Simulation summary

Q: What does DFT-PBE give for PtAgRu₃ [R3m, rhombohedral]?
A: The cell volume per atom is 14.9 Å³ per atom.

Task: estimate the DFT-PBEsol result for carbon [Fd3̄m, cubic] (+2% biaxial strain in the (001) plane).
Answer: frequency of the lowest Γ-point optical mode (negative values denote imaginary frequencies) 1255 cm⁻¹

Task: estimate the PW91 result for tungsten phosphide [P6̄m2, hexagonal] (on the lattice of NbP).
Answer: frequency of the lowest Γ-point optical mode (negative values denote imaginary frequencies) 309.7 cm⁻¹

Task: estimate the EAM (force field) result for Fe₂PtPd [Cmcm, orthorhombic].
Answer: cell volume per atom 13.0 Å³ per atom

Task: estimate the DFT-r2SCAN result for AuAg3In [R3m] (+0.75% biaxial strain in the (0001) plane).
Answer: (0001) out-of-plane strain -0.784 %

Task: estimate the PBEsol+U result for HfZrGe₂O₈ [P2, monoclinic] (remark: doubtful).
Answer: hole conductivity effective mass (directional harmonic mean) 2.507 m0

Q: What does DFT-PBEsol give for Ta₂CN [P4/mmm, tetragonal] (remark: without LO-TO splitting)?
A: The ω_max(Γ) is 582 cm⁻¹.

Task: estimate the DFT-PBE result for Na₂Au₂TeSe [Amm2, orthorhombic].
Answer: density ρ 6.829 g/cc, nearest-neighbor distance averaged over all atoms 2.789 Å, lattice parameter a 8.537 Å, b lattice parameter 4.656 Å, unit-cell parameter c 7.910 Å and mean bond length between the Na site and its 2 nearest neighbours 3.215 Å

Task: estimate the DFT-PBEsol result for NiAs-type chromium monotelluride [P6₃/mmc, hexagonal] (+1.2% biaxial strain in the (11-20) plane).
Answer: lattice parameter a 4.061 Å, unit-cell parameter c 5.999 Å, density ρ 7.034 g/cc, nearest-neighbor distance averaged over all atoms 2.768 Å, minimum first-shell distance around Cr 2.768 Å and maximum distance from Cr to its first-shell neighbors 3.000 Å
In experiments on unstrained CrTe (NiAs type (B8), P63/mmc), a = 3.98, c = 6.21 Å.

Task: estimate the PET-OMat-S (machine-learned potential) result for In₂AlGaO₆ [R3, rhombohedral] (+2% biaxial strain in the (0001) plane, other dimensions held).
Answer: strain energy 11.99 meV atom⁻¹ and average in-plane normal stress (+ tensile, − compressive) 8.267 GPa

Task: estimate the DFT-PBE result for Ge2BiSbTeSe4 [Cm] (-1.2% biaxial strain in the (100) plane).
Answer: average in-plane normal stress (+ tensile, − compressive) -0.945 GPa

Task: estimate the EAM (force field) result for TiMo₃ [R3̄m, rhombohedral].
Answer: compression modulus 213 GPa